* TaN in P-62m, O interstitial migration, in-plane (001) diffusion, fastest direction, O kicking out N, 1 bar H<sub>2</sub>O / 1 bar H<sub>2</sub>, dilute-solution limit without compound formation: RPBE + harmonic transition-state theory on rescaled r2SCAN geometries and vibrations (remark: not checked against measurements; a lower path may have been missed) common logarithm of the permeability coefficient in atoms per metre per second at 100 °C -46.3, common logarithm of the permeability coefficient in atoms per metre per second at 400 °C -16.3, common logarithm of the permeability coefficient in atoms per metre per second at 800 °C -2.2
* Se-doped Σ5 (210)[001] symmetric tilt grain boundary of bcc Mo, A = 0.89 nm² per solute: GGA-PBEsol (remark: only its sign in r2SCAN was checked against measurements) Rice-Wang change in work of separation per solute atom, solute at its most stable site on either fracture surface (negative if embrittling) -2.75 eV
* α-quartz SiO<sub>2</sub>, As<sub>Si</sub>–Ga<sub>Si</sub> pair, charge +1, spin 1/2, about C1 symmetry, nucleus: Ga with 4 O at 1.75 to 1.94 Å, part of the defect, 1.94 Å from the atom with the most spin: HSE (remark: HSE06, which gave the structure, may spread the hole too far; the isotropic part lacks core polarization) ⁶⁹Ga principal hyperfine coupling constant (smallest in magnitude) -58.8 MHz, ⁶⁹Ga principal hyperfine coupling constant (second largest in magnitude) -60.4 MHz, gallium-69 hyperfine parameter along the principal axis of strongest coupling -63.1 MHz
* a-GeSe<sub>2</sub>, reaction Se-Se + CH3OH → Se-OCH3 + H-Se of one molecule with one Se-Se bond, at one 2.38 Å bond picked for a low transition state, with the attacked Se bonded to 1 Ge and 1 Se, and the leaving Se to 1 Ge and 1 Se at an angle of 96° to the bond: r2SCAN+rVV10 (remark: a learned potential made the glass; counted from a lower form of the glass) zero-point vibrational energy correction for the pre-reactive complex with respect to the separated molecule and glass 0.04 eV, zero-point contribution to the energy of reaction (referenced to the isolated molecule and pristine glass) -0.06 eV
* Si-I, Cu<sub>i</sub>, charge state q = 0, spin S = 1/2: r²SCAN distance between Cu and its 4 nearest Si neighbours 2.42 Å, distance from Cu to each of its 5th through 10th closest Si neighbors 2.73 Å
* hexagonal La2O3 in P-3m1, Co on La's site, net spin 3 μB at charge -1 and 2 μB at charge -2, in a metastable form at charge -2: HSE (remark: it has rearranged away from the named sites) ΔQ in the one-dimensional configuration coordinate diagram (-1/-2) 6.98 amu^½ Å, peak atomic displacement for the -1/-2 charge-state pair 0.78 Å
* In-doped polar orthorhombic HfO<sub>2</sub> (Pca2₁) with In on 6.25% of cation sites and charge-compensating vacancies on 1.56% of O sites, polar-phase (001) in-plane lattice, ε<sub>∥</sub> = 0%, this phase in its lowest-energy epitaxial orientation, single quasirandom Hf<sub>30</sub>In<sub>2</sub>O<sub>63</sub> supercell: r²SCAN (remark: not checked against measurements) min(a<sub>pc</sub>, b<sub>pc</sub>, c<sub>pc</sub>) 5.040 Å, b<sub>pc</sub> (a<sub>pc</sub> ≤ b<sub>pc</sub> ≤ c<sub>pc</sub>) 5.077 Å, longest pseudocubic lattice parameter 5.248 Å
* cation–anion codoped Pca2₁ HfO<sub>2</sub> (Gd on 12.5% of cation sites, F on 6.25% of anion sites), relaxed lattice parameters and positions (zero stress), one Hf<sub>28</sub>Gd<sub>4</sub>O<sub>60</sub>F<sub>4</sub> SQS, no configurational averaging: r2SCAN+rVV10 mean Z* of Gd 4.02 e, mean Z* of Hf 5.14 e, mean Z* of O -2.56 e, mean Z* of F -1.55 e
* bond-breaking step CH<sub>3</sub>CH<sub>2</sub>OH* → CH<sub>3</sub>CH<sub>2</sub>O* + hydrogen adatom on ruthenium (0001) with a preadsorbed CH<sub>2</sub>CHCHCH<sub>2</sub> density of 2.0 nm⁻², in-plane cell area 1.02 nm²: optB88-vdW//rev-vdW-DF2 (remark: the same calculation in rev-vdW-DF2 missed its lab check on clean surfaces' barriers) intrinsic activation energy of the surface step, from the adsorbed reactant 0.58 eV, reverse activation barrier from the separately adsorbed products 1.28 eV
* bare Ge(100), with buckled dimers (p(2×2)), surface Ge atom (bonded to 4 Ge, and to Zr of the adsorbate; 1.7 Å below the adsorbate-free surface's top heavy atom) beside the adsorbed product of the step Zr(NMe2)4 → Zr(NMe2)3* + NMe2*, coverage 0.78 per nm²: HSE06 ΔSCF on r2SCAN+rVV10 geometries (remark: its lab check passed, but had no case like this; a 3p hole stands in for the 3d one; the product may have lower forms) Ge 3d5/2 binding energy (referenced to the vacuum level of the adsorbate-free surface, calibrated to one measured line) 33.80 eV, ΔBE(Ge 3d5/2) vs. the substrate peak -0.03 eV
* 4H-SiC in P6<sub>3</sub>mc, Mg<sub>Si</sub>–C<sub>i</sub> pair, cubic-like Si lattice site (k), N↑ − N↓ = 0 at charge +2 and 1 at charge +1 (moments in μB), local-minimum but not lowest-energy structure at charge +2: r²SCAN (remark: it has rearranged away from the named sites; the same atoms are lower as another defect; such barriers missed their lab check, and real ones can be far lower) ΔE<sub>b</sub> for e⁻ capture (Marcus), initial charge state +2 2.35 eV, hole capture barrier E<sub>b</sub> (classical, CCD, initial charge state q = +1) 0.10 eV, Marcus hole-capture barrier, q = +1 0.10 eV
* Nb<sub>2</sub>N in P-31m, vacancy-mediated Au diffusion, on the Nb sublattice, in a pair with one Nb vacancy: r²SCAN Q<sub>B</sub>(Au, TS) from Bader charge analysis -0.90 e, local magnetic moment on Au in the transition state 0 Bohr magnetons, relaxation volume at the saddle point 1.7 Å³, nearest gold-nitrogen distance at the transition state 2.39 Å, nearest gold-niobium distance at the transition state 2.72 Å
* amorphous ternary oxide containing indium and gallium in a mole ratio of 2 to 1, O atom (bonded to 3 In; 3.55 Å from the defect) at an O vacancy with one H 2.6 Å away (charge -1; as H on metal; the missing O was bonded to 3 In and 1 Ga; the metals nearest to the vacant site are In at 1.7 Å, Ga at 2.2 Å, In at 2.2 Å, Ga at 2.5 Å and Ga at 3.5 Å): r²SCAN (remark: such values missed their lab check; a learned potential made the glass; metals trap two of the electrons, and in HSE06 such forms are almost never as stable as charge +1; the sign means little, as η is near 1) C_Q (e²qQ/h) of ¹⁷O 3.29 MHz, η (EFG) 0.90
* gaseous SeMe(SH), name: methyl(sulfanyl)selenium: G0W0@ωB97X-D3(BJ)//ωB97X-D3(BJ) E<sub>B</sub> of occupied level 1 (numbered from the HOMO, degenerate levels grouped) 8.9 eV, E<sub>B</sub> of occupied level 2 (numbered from the HOMO, degenerate levels grouped) 9.7 eV, E<sub>B</sub> of occupied level 3 (numbered from the HOMO, degenerate levels grouped) 11.6 eV, E<sub>B</sub> of occupied level 4 (numbered from the HOMO, degenerate levels grouped) 12.7 eV, E<sub>B</sub> of occupied level 5 (numbered from the HOMO, degenerate levels grouped) 14.2 eV, E<sub>B</sub> of occupied level 6 (numbered from the HOMO, degenerate levels grouped) 15.2 eV
* wurtzite GaN in P63mc, Sc on Ga's site next to interstitial N, charge +2, Cs symmetry: RPBE at r2SCAN's lattice N–N bond length at the defect 1.194 Å
* amorphous In-Ga-Zn-O (In:Ga:Zn = 1:3:2), O atom (bonded to 1 In, 1 Ga and 1 Zn; 2.62 Å from the defect) at interstitial H (charge -1; as H on metal; nearest metals Ga at 1.8 Å, Zn at 1.8 Å, Zn at 2.8 Å, In at 2.9 Å and Ga at 3.1 Å): r²SCAN (remark: such values missed their lab check; a learned potential made the glass; usually not the lowest form at this charge) C_Q (e²qQ/h) of ¹⁷O 5.41 MHz, η (EFG) 0.26
* gaseous GaMe2(NMe2), name: (dimethylamido)dimethylgallium: binary-encounter-Bethe (BEB) theory on Hartree-Fock orbitals with an ωB97M-V threshold (remark: this method missed its lab check) maximum total ionisation cross section by electron impact 16.9 Å²
* interfacial N dangling bond backed by three Ga, with F added, in SiO<sub>2</sub> on the polar faces of GaN, d = 1.1 Å into GaN, interface 2: N-polar GaN(000-1)/SiO<sub>2</sub>: HSE (remark: one site in one model) total spin magnetisation in charge state 0 0.00 Bohr magnetons, d(F–N), shortest bond of the F atom, q = 0 1.444 Å, IAO charge of the F atom, charge state 0 -0.19 e
* gas-phase abstraction from the tantalum complex Ta(N(CH<sub>3</sub>)<sub>2</sub>)5 by CH<sub>3</sub>, yielding Ta(CH<sub>3</sub>NCH<sub>2</sub>)(N(CH<sub>3</sub>)<sub>2</sub>)4 and CH<sub>4</sub>: PW6B95-D3(BJ)//ωB97X-D3(BJ) (remark: the same calculation in ωB97M-V missed its lab check on transition metals' reaction enthalpies) enthalpy of reaction at 298 K -83.1 kJ/mol
* HfO2 in Pca21, Ta on Hf's site next to Y on Hf's site, charge +1, spin 1/2, about C1 symmetry: PBEsol on HSE06 geometries (remark: the electron may be partly the host's own) total net spin on hafnium atoms -0.03 electrons, total net spin on oxygen atoms 1.03 electrons, total net spin on tantalum atoms 0.00 electrons, total net spin on yttrium atoms 0.00 electrons
* P42/nmc tetragonal Hf<sub>0.5</sub>Zr<sub>0.5</sub>O<sub>2</sub>:(La,Cl), La on 6.25% of cation sites, Cl on 3.12% of anion sites, relaxed lattice parameters and positions (zero stress), one Hf<sub>15</sub>Zr<sub>15</sub>La<sub>2</sub>O<sub>62</sub>Cl<sub>2</sub> SQS, no configurational averaging: r2SCAN+rVV10 (remark: the tetragonal cell is distorted, and is tetragonal only on average) ρ 7.987 g/cm3, effective phonon frequency of the polar modes 245 1/cm
* H<sub>2</sub>PO<sub>4</sub>⁻-mediated Si–N bond breaking in the Si(NHSiH<sub>3</sub>)F<sub>2</sub>-NHSiH<sub>3</sub> cluster model of silicon nitride in water, associative pathway, 3 additional explicit waters, etchant concentration 1 mol/L: PBE0-D3(BJ)/SMD//B3LYP-D4 (remark: this method missed its lab check) product-complex free energy at 25 °C, referenced to the free reactants -34.2 kJ/mol
* SiCl<sub>2</sub> on Si-terminated Mo<sub>3</sub>Si(110) with 8.9 C atoms per nm² preadsorbed, in-plane cell area 1.35 nm²: rev-vdW-DF2 (remark: this method missed its lab check on clean surfaces; the surface itself rearranges; an adsorbed state may be short-lived; may include a further rebuilding of the surface) energy of adsorption (negative = exothermic) -2.01 eV, adsorption energy difference from the bare surface (positive if weaker) 0.37 eV
* β-Si<sub>3</sub>N<sub>4</sub>(0001) with 6.0 surface NH<sub>2</sub> and 6.0 surface NH species per square nanometre, reaction N-H* + CoCp(CO)2 → N-Co(CO)2* + CpH (first ligand exchange), A = 1.50 nm² per surface cell: HSE06-D3(BJ)//r2SCAN+rVV10 with a ωB97M-V cluster correction (remark: r2SCAN+rVV10 missed its lab check on barriers; the path ends above the lowest product, and the step's own rise may be far lower) overall kinetic barrier for reaction and desorption (largest cumulative climb between any state and a later one) 2.59 eV
* O vacancy holding two H in amorphous Ga-Zn oxide (Ga:Zn = 2:1), averaged across sites: HSE06 + transition-state theory with r2SCAN prefactors (remark: a learned potential made the glass; not checked against measurements) log10(k/s⁻¹) of the lowest-barrier metal-to-metal H hop at 100 °C, q = 0 1.9
* Rh-doped Cu(110) (one substitutional Rh in the topmost layer): r2SCAN+rVV10 on rescaled rev-vdW-DF2 geometries (remark: the same calculation in rev-vdW-DF2 missed its lab check on pure metals) E<sub>f</sub>(Rh_Cu) with respect to solid Rh and Cu 0.57 eV, E<sub>seg</sub> (vs. equivalent site 3.7 Å deep, negative when this site is preferred) 0.64 eV
* B interstitial in a-Ru<sub>72</sub>B<sub>28</sub>, initially placed in the largest voids and relaxed, averaged over sites: r²SCAN (remark: a learned potential made the glass) electrons lost by B at the lowest-barrier hop's transition state (Bader analysis) 0.11 e, Bader volume of B at the saddle point of the lowest-barrier hop 6.4 Å³, local magnetic moment of B at the transition state of the lowest-barrier jump 0 Bohr magnetons, d<sub>NN</sub>(B) at the saddle point of the lowest-barrier hop 1.91 Å
* entrance-channel complex of the gas-phase Mo(OH)Cl<sub>4</sub> + H<sub>2</sub>O → Mo(OH)<sub>2</sub>Cl<sub>3</sub> + HCl protolysis, S = 1/2: ωB97X-D3(BJ) hydrogen–chlorine distance for the bond that the reaction forms 2.62 Å, Mayer bond order of the H–Cl bond formed in the reaction 0.00
* surface-hydroxylated m-ZrO<sub>2</sub>(-111) (4.5 OH_br/nm²), Hf atom (bonded to 4 Br, and to 2 O of the surface) of intact adsorbed HfBr4, adsorbed at an areal density of 0.75/nm²: r2SCAN ΔSCF on r2SCAN+rVV10 geometries (remark: not checked against measurements; a bond of the surface opens; less sure for a transition metal in a compound) ΔE<sub>B</sub>(Hf 4f7/2) relative to Hf bound to 4 Br in HfBr<sub>4</sub>(g) -2.30 eV, Hf 4f7/2 initial-state shift vs. Hf bound to 4 Br in HfBr<sub>4</sub>(g) -1.27 eV, screening contribution to the Hf 4f7/2 binding energy shift with respect to Hf bound to 4 Br atoms in gaseous HfBr<sub>4</sub> -1.03 eV
* amorphous Ga<sub>2</sub>O<sub>3</sub>, O atom (bonded to 3 Ga; 2.83 Å from the defect) at an O vacancy holding one H (charge +1; as H on metal; the missing O was bonded to 3 Ga; nearest metals Ga at 1.8 Å, Ga at 2.2 Å, Ga at 2.3 Å, Ga at 3.1 Å and Ga at 3.6 Å): LAK on r2SCAN geometries (remark: such values missed their lab check; a learned potential made the glass) C_Q (e²qQ/h) of ¹⁷O 4.92 MHz
* SiMe3(NMe2) adsorbed on AlN(0001), with OH on three in four of the top Al atoms and H2O on the rest, molecular adsorption, coverage 1.00 nm⁻²: HSE06-D3//r2SCAN+rVV10 (remark: not checked against measurements; the slab has an unscreened polarization field; the surface is metastable, as it has a lower form) adsorption energy, defined as E(adsorbate/surface) − E(surface) − E(free adsorbate) -0.69 eV
* amorphous Ga-Zn oxide (Ga:Zn = 1:2), Zn atom (bonded to 4 O; 2.17 Å from the defect) at an O vacancy (charge +2; the missing O was bonded to 1 Ga and 2 Zn; nearest metals Zn at 2.0 Å, Ga at 2.0 Å, Zn at 2.2 Å, Ga at 3.2 Å and Zn at 3.2 Å): HSE06 on r2SCAN geometries (remark: such values missed their lab check; a learned potential made the glass; includes a lasting rearrangement of the glass) ⁶⁷Zn quadrupole coupling C_Q (eQV_zz/h) 19.5 MHz